## Pt5Ag4 [I4/mmm], (110) surface, 12.0 Å film
DFT-HSE06 results
density of electronic states g(E) within roughly 0.2 eV on either side of the Fermi level: 0.504 states/eV per atom

## orthorhombic Ce₂Si₇(110) [Cmmm], 17.1 Å thick film
DFT-PBEsol results
E_vac − E_F: 4.30 eV

## trigonal ordered ZrTa₀.₅Nb₀.₅N₂ [P3m1]
DFT-r2SCAN results
density of electronic states g(E) within roughly 0.4 eV on either side of the Fermi level: 0.282 states/eV per atom

## monoclinic Ni₂Pd₂Au₃In₂ [Cm]
DFT-PBEsol results
ΔH_f: -0.20 eV/atom

## monoclinic CdInGaO₄ [Cm], neutral V_O defect (next to 1 Cd, 1 Ga and 2 In), simulation box of 28 atoms
BEEF-vdW results
theoretical largest gap near E_F: 0.698 eV
theoretical energy gap between occupied and unoccupied states: 0.698 eV

## Co3PdNi [R3m], Fe substituting for Co (next to 9 Co and 3 Ni), 16.7% Fe
DFT-r2SCAN results
remark: doubtful: differences from other cells or methods may come from unequal k-meshes, smearings or other settings
total spin magnetic moment of the cell: 14.4 Bohr magnetons

## TaCoTe5 [Cmcm], sheet, 1 layer
r²SCAN+rVV10 results
theoretical band gap: 0.00 eV

## Ti8Ta [I4/mmm], (110) surface, 6.1 Å film
HSEsol results
density of electronic states g(E) within roughly 0.2 eV on either side of the Fermi level: 1.374 states/eV per atom

## orthorhombic ScTa₂Ru(010) [Immm], 4.5 Å thick film
DFT-PBEsol results
surface energy γ: 2.12 J m-2

## hexagonal ScTi₃In₃(0001) [P6₃/m], 11.7 Å thick film
DFT-r2SCAN results
average nearest-neighbor distance: 2.846 Å
geometric slab thickness excluding atomic radii: 9.759 Å
minimum atomic pair distance r_min: 2.769 Å

## Ti3Ga [Pmmn], (100) surface, 9.2 Å film
optB88-vdW results
E_vac − E_F: 3.99 eV

## orthorhombic RuSn₄(110) [Ccce], 11.0 Å thick film
DFT-r2SCAN results
density of electronic states g(E) within roughly 0.2 eV on either side of the Fermi level: 0.484 states/eV per atom

## hexagonal ScPtNiGa(11-20) [P-6m2], 6.2 Å thick film
DFT-r2SCAN results
density of electronic states g(E) within roughly 0.2 eV on either side of the Fermi level: 0.688 states/eV per atom

## Ruddlesden-Popper Ba₂SnO₄ [I4/mmm], Se_O defect (next to 2 Sn), sublattice concentration 1/20
TPSSh results
theoretical largest gap near E_F: 3.274 eV
theoretical energy gap between occupied and unoccupied states: 3.274 eV

## monoclinic Ti₂Mo₆Al [C2/m]
EAM (force field) results
minimum optical phonon frequency ω_min at the Γ point (imaginary modes negative): 139.1 cm⁻¹

## μ-Ta₇Ni₆, Nb_Ta defect (15-fold site), sublattice concentration 1/28
DFT-PBEsol results
density of electronic states g(E) within roughly 0.4 eV on either side of the Fermi level: 0.929 states/eV per atom

## hexagonal CaLaPd₄Ge₂ [P-6m2]
DFT-PBEsol results
minimum optical phonon frequency ω_min at the Γ point (imaginary modes negative): 51.72 cm⁻¹

## V2GaC [P63/mmc], (11-20) surface, 4.4 Å film
DFT (LDA) results
remark: doubtful: it includes the strain energy of another functional's geometry
surface energy γ: 2.88 J m-2

## tetragonal Fe₂Pt₅Ni₇ [P4/mmm]
DFT-PBEsol results
density of electronic states g(E) within roughly 0.4 eV on either side of the Fermi level: 1.316 states/eV per atom
spin polarization near the Fermi level: -38.45 %
maximum local spin moment: 2.776 Bohr magnetons

## rhombohedral NbSb₁₃Te₂₁ [R3]
r²SCAN+rVV10 results
maximum local spin moment: 1.533 Bohr magnetons

## rhombohedral Sr₃MgN [R-3m], P_N defect, sublattice concentration 1/7
DFT-r2SCAN results
a: 7.696 Å
lattice constant c: 9.423 Å
doped-site bond distance d_avg, averaged over the 6 nearest neighbours: 2.962 Å
volume change per atom: 4.608 %

## trigonal Si₂₀C₁₉Br [P3m1]
B1WC results
remark: doubtful
maximum local spin moment: 0.090 Bohr magnetons

## monoclinic TaWReS₆ [Cm], nanosheet, 1L nanosheet
HSE06+D3(BJ) results
conduction band minimum below the vacuum level: 4.29 eV

## trigonal MnFe₂Ni(11-20) [P3m1], 4.9 Å thick film
HSE12s results
density of electronic states g(E) within roughly 0.2 eV on either side of the Fermi level: 0.259 states/eV per atom
spin polarization near the Fermi level: 15.79 %
maximum local spin moment: 4.498 Bohr magnetons

## rhombohedral In₆Al₇ [R-3m], neutral V_Al defect (12-fold site), 26-atom simulation cell, Al-rich chemical potentials
r²SCAN+SOC results
remark: doubtful: it includes the strain energy of another functional's geometry
formation energy E_f: 0.08 eV

## trigonal Cd₄Zn₂S₅Te [P3m1], neutral V_S defect (site 2 of 5), simulation box of 36 atoms
DFT-HSE06 results
theoretical largest gap near E_F: 1.211 eV
theoretical energy gap between occupied and unoccupied states: 1.211 eV

## TiPt₂Al, (110) thin film, approx. thickness 8 Å, Sn instead of the outermost Al
mBEEF results
E_vac − E_F: 4.53 eV

## tetragonal Na₄PtO₄ [I4/m]
DFT (LDA) results
remark: doubtful: a missing or small moment may come from starting with too little spin, or none
density of electronic states g(E) within roughly 0.4 eV on either side of the Fermi level: 0.755 states/eV per atom

## orthorhombic ZrPtPd₂ [Cmcm]
DFT-r2SCAN results
density of electronic states g(E) within roughly 0.2 eV on either side of the Fermi level: 0.271 states/eV per atom

## Ti3ZnO [Cmcm], neutral O vacancy, 30-atom cell
HISS results
density of electronic states g(E) within roughly 0.4 eV on either side of the Fermi level: 0.448 states/eV per atom

## trigonal HfNb₃V₂N₆ [P3m1], neutral v_V defect (site 1 of 2), simulation box of 48 atoms
DFT (LDA) results
density of electronic states g(E) within roughly 0.4 eV on either side of the Fermi level: 0.398 states/eV per atom

## trigonal SrCa₂O₃(10-10) [P-3m1], 9.0 Å thick film
DFT-PBEsol results
conduction band minimum below the vacuum level: 2.43 eV